adlayer of chd on Rh(100), 1.82 nm² cell, chd: 1,3-cyclohexadiene; RPBE//rev-vdW-DF2 (remark: not checked against measurements); mean adsorption energy per adsorbate (negative if bound) (0.6 per nm²) -1.05 eV; mean adsorption energy per adsorbate (negative if bound) (1.7 per nm²) -0.86 eV; mean adsorption energy per adsorbate (negative if bound) (2.2 per nm²) -0.78 eV; mean adsorption energy per adsorbate (negative if bound) (2.8 per nm²) -0.54 eV
CO-covered Al-terminated Ni2Al3(10-11), slab area 1.21 × 10⁻¹⁴ cm² per cell; rev-vdW-DF2 (remark: not checked against measurements; the surface itself rearranges; a forced packing, past saturation); mean adsorption energy per adsorbate (negative if bound) (14.1 per nm²) -0.56 eV
NO adlayer on Al-terminated D0_23 ZrAl3(110), slab area 1.47 × 10⁻¹⁴ cm² per cell; optB88-vdW//rev-vdW-DF2 (remark: not checked against measurements; the surface itself rearranges); mean adsorption energy per adsorbate (negative if bound) (8.2 per nm²) -2.69 eV
an adlayer of cod on Ir(100), 1.19 nm² cell, cod: 1,5-cyclooctadiene; optB88-vdW//rev-vdW-DF2 (remark: not checked against measurements; lies above a mixture of thinner and denser layers in rev-vdW-DF2); mean adsorption energy per adsorbate (negative if bound) (2.5 per nm²) -2.17 eV